DFT results

Formula  Symmetry  Case  Theory  Remark  Result
CoPt2  I41/amd  -  MEAM (force field)  -  atomic volume 14.1 Å³ per atom
MgHgZnS3 (magnesium mercury zinc sulfide)  Imm2, orthorhombic  (010) face, 8.0 Å film  r2SCAN  -  ionization potential 5.99 eV
intermetallic Ba3Au4 (010)  Immm, orthorhombic  11.7 Å film  r2SCAN+D3(BJ)  -  work function Φ 2.53 eV
intermetallic TaNiCu (11-20)  P-6m2, hexagonal  4.1 Å film  PET-OMat-S (machine-learned potential)  -  specific surface energy 2.06 J m-2
intermetallic NbCo3Al2  P4/mmm, tetragonal  Ge-for-Al substitution, 1 in 8  r2SCAN+rVV10  -  electronic DOS in a window of about ±0.4 eV centered on the Fermi energy 0.469 states/eV per atom
MgZr6Bi2  P-62m  (10-10) surface, 6.7 Å film  r2SCAN+SOC  -  work function Φ 3.46 eV
In7P4As2Sb  Imm2, orthorhombic  Sn-for-In substitution (site 6 of 7), 1 in 14  SCAN+rVV10  doubtful: it includes the strain energy of another functional's geometry  substitutional energy 1.31 eV
ZrPtGe  Pnma  (001) surface, 3.8 Å film  HSEsol  -  electronic DOS in a window of about ±0.2 eV centered on the Fermi energy 0.670 states/eV per atom
MgFe2O4  P2/m  Sn substituting for Fe, 1 in 8  PBEsol  doubtful: the moment doesn't fit the electron count, so bands are partly filled on this k-mesh  M_tot per cell 4.202 μB; largest atomic spin magnetic moment 3.315 μB
intermetallic Ta3WCr8  P3m1, trigonal  Mn-for-Cr substitution (site 2 of 4), 1 in 24  r2SCAN  -  a-axis lattice constant 4.841 Å; c-axis lattice parameter 7.950 Å; mean dopant-site bond length (CN = 6) 2.430 Å; relative variation of the volume per atom -0.281 %
intermetallic HfFe6Ga6  Immm, orthorhombic  neutral Ga vacancy defect (site 3 of 3), 26-atom cell, from the pure elements  AM05  doubtful: it includes the strain energy of another functional's geometry  formation enthalpy 3.28 eV
intermetallic Mg8Rh2Au (001)  C2/m, monoclinic  18.5 Å film  r2SCAN  -  electronic DOS in a window of about ±0.2 eV centered on the Fermi energy 0.411 states/eV per atom
intermetallic NbCoNiAl (110)  F-43m, cubic  10.4 Å film  HSE06  -  electronic DOS in a window of about ±0.2 eV centered on the Fermi energy 0.319 states/eV per atom; electron spin polarization in an energy window around EF 55.92 %; largest atomic spin magnetic moment 1.766 μB
Pd3Se4 (palladium selenide)  P-1, triclinic  I-for-Se substitution (5-fold site), 1 in 20  HSE06  doubtful: it includes the strain energy of another functional's geometry  substitutional energy 0.65 eV
AgInHfS4  Imma  Cd substituting for In, 1 in 4  r2SCAN+SOC  -  substitutional energy 1.12 eV
KAg2VO4 (potassium silver vanadium oxide)  I-42m, tetragonal  (100) face, 11.6 Å film  PBEsol  -  ionization potential 5.10 eV